DFT results

the gas-phase reaction Si(NEt2)(OMe)3 → SiH(OMe)3 + EtN=CHMe; CCSD(T)//PBE0-D3(BJ) (remark: not checked against measurements); reaction enthalpy at 298 K 145.7 kJ mol⁻¹
gas-phase reaction Si(CH3)3(NHSi(CH3)3) + Si(OH)(OSiH3)3 → Si(OH)(CH3)3 + Si(CH3)3(NHSi(OSiH3)3), second reactant: a molecular model of a lone silanol; surface modeled: silica; PBE0-D3(BJ)//ωB97X-D3(BJ) (remark: not checked against measurements); enthalpy of reaction at 298 K -11.2 kJ mol⁻¹
reaction of MoO2I2 with SiH4 to form MoO2(SiH3)I and HI in the gas phase; ωB97M-V//ωB97X-D3(BJ) (remark: not checked against measurements; a species has a lower, rearranged form); enthalpy of reaction at 298 K 107.3 kJ mol⁻¹; molar Gibbs energy change on reaction at 100 °C and a pressure of 1 bar 99.6 kJ mol⁻¹; molar Gibbs energy change on reaction at 200 °C and a pressure of 1 bar 97.4 kJ mol⁻¹; molar Gibbs energy change on reaction at 300 °C and a pressure of 1 bar 95.0 kJ mol⁻¹; molar Gibbs energy change on reaction at 400 °C and a pressure of 1 bar 92.6 kJ mol⁻¹
the gas-phase addition MoO2F2 + SiH4 → MoH(O)(SiH3O)F2; PW6B95-D3(BJ)//ωB97X-D3(BJ) (remark: not checked against measurements); enthalpy of reaction at 298 K -39.3 kJ mol⁻¹
the gas-phase reaction InMe3 + HF → InMe2F + CH4; ωB97M(2)//PBE0-D3(BJ) (remark: not checked against measurements); reaction enthalpy at 298 K -117.2 kJ mol⁻¹
gas-phase reaction InH2(SH) → InH + H2S; ωB97M(2)//PBE0-D3(BJ) (remark: not checked against measurements); reaction enthalpy at 298 K 96.9 kJ mol⁻¹
formation of Ru(SiH3)2(CO)3 from Ru(CO)3 and Si2H6 by gas-phase oxidative addition; CCSD(T)//ωB97X-D3(BJ) (remark: the same calculation in ωB97M-V missed its lab check on transition metals' reaction enthalpies); enthalpy of reaction at 298 K -201.9 kJ mol⁻¹
gas-phase reaction WCl4 + SiH4 → WHCl3 + SiH3Cl; r2SCAN-D4//PBE0-D3(BJ) (remark: not checked against measurements); reaction enthalpy at 298 K 28.8 kJ mol⁻¹
gas-phase reaction SiI3OCH(CH2N(CH3)2)(CH3) → CH3N(CH3)CH2CHCH2 + SiI3OH; ωB97M(2)//PBE0-D3(BJ) (remark: not checked against measurements); reaction enthalpy at 298 K 81.3 kJ mol⁻¹
the gas-phase reaction Rh(Me-amd)(cod) + H2 → RhH(cod) + HMe-amd, Me-amd: N,N'-dimethylacetamidinato, cod: 1,5-cyclooctadiene; PBE0-D3(BJ) (remark: not checked against measurements); reaction enthalpy at 298 K 130.3 kJ mol⁻¹; ΔS_rxn at 298 K and 1 bar 73 J/(mol K)
the gas-phase reaction Ti(NiPr2)4 → TiH(NiPr2)3 + iPrN=CMe2; ωB97M-V//PBE0-D3(BJ) (remark: not checked against measurements); reaction enthalpy at 298 K 112.2 kJ mol⁻¹; ΔrG (298 K, 1 bar) 35 kJ mol⁻¹; ΔrG (500 K, 1 bar) -15 kJ mol⁻¹; ΔrG (700 K, 1 bar) -64 kJ mol⁻¹
the gas-phase ligand exchange SiH(N(CH3)2)3 + Al(CH3)3 → Si(CH3)(N(CH3)2)3 + AlH(CH3)2; PBE0-D3(BJ)//ωB97X-D3(BJ) (remark: not checked against measurements); enthalpy of reaction at 298 K -1.5 kJ mol⁻¹
bimolecular gas-phase exchange RhCl3 + Al(C2H5)3 → Rh(C2H5)Cl2 + Al(C2H5)2Cl; PBE0-D3(BJ)//ωB97X-D3(BJ) (remark: not checked against measurements; a ground state's spin is unsure); enthalpy of reaction at 298 K -200.8 kJ mol⁻¹
gas-phase reaction Si(CH3)3(N(C(CH3)(NCH(CH3)2))(CH(CH3)2)) → Si(CH3)3(N(C(CH3)(N))(CH(CH3)2)) + CH3CHCH3; optB88-vdW//PBE0-D3(BJ) (remark: not checked against measurements); reaction enthalpy at 298 K 301.7 kJ mol⁻¹
gas-phase reaction SiBr2I2 → SiBr2 + I2; r2SCAN+rVV10//PBE0-D3(BJ) (remark: not checked against measurements); reaction enthalpy at 298 K 289.6 kJ mol⁻¹
vapor-phase conversion of Al(CH3)2Cl to Al(N(CH3)2)(CH3)Cl by ligand exchange with SiH3N(CH3)2 (byproduct SiH3CH3); PBE0-D3(BJ)//ωB97X-D3(BJ) (remark: not checked against measurements); enthalpy of reaction at 298 K -43.4 kJ mol⁻¹
gas-phase reaction RuCl2(CO)3 → RuCl2(CO)2 + CO; r2SCAN-D4//PBE0-D3(BJ) (remark: not checked against measurements); reaction enthalpy at 298 K 145.2 kJ mol⁻¹
gas-phase reaction Al(CH2CHCH2)(N(CH3)2)2 → AlH(CH2CHCH2)(N(CH3)2) + CH3NCH2; CCSD(T)//PBE0-D3(BJ) (remark: not checked against measurements); reaction enthalpy at 298 K 165.9 kJ mol⁻¹
gas-phase reaction CH3NHCH2CH2N(CH3)CH3 → CH3N(CH3)CHCH2 + CH3NH2; r2SCAN-D4//PBE0-D3(BJ) (remark: not checked against measurements); reaction enthalpy at 298 K 36.3 kJ mol⁻¹
gas-phase reaction Al(CH3CH(CH2)CH3)3 → Al(CH3CH(CH2)CH3) + CH3CH(CH3)CH2CH2CH(CH3)CH3; RPBE//PBE0-D3(BJ) (remark: not checked against measurements); reaction enthalpy at 298 K 106.7 kJ mol⁻¹
gas-phase reaction Al(N(CH3)2)F2 → AlF2 + N(CH3)2; RPBE//PBE0-D3(BJ) (remark: not checked against measurements); reaction enthalpy at 298 K 326.6 kJ mol⁻¹
the gas-phase oxidative addition Mo(CO)5 + HI → MoHI(CO)5; r2SCAN-D4//ωB97X-D3(BJ) (remark: the same calculation in ωB97M-V missed its lab check on transition metals' reaction enthalpies); enthalpy of reaction at 298 K -89.2 kJ mol⁻¹
the gas-phase protolysis Al(CH3)2Cl + HN(CH3)2 → Al(N(CH3)2)(CH3)2 + HCl; PW6B95-D3(BJ)//ωB97X-D3(BJ); enthalpy of reaction at 298 K 75.4 kJ mol⁻¹
gas-phase reaction AlH2(CH3) → AlH + CH4; r2SCAN+rVV10//PBE0-D3(BJ) (remark: not checked against measurements); reaction enthalpy at 298 K 130.7 kJ mol⁻¹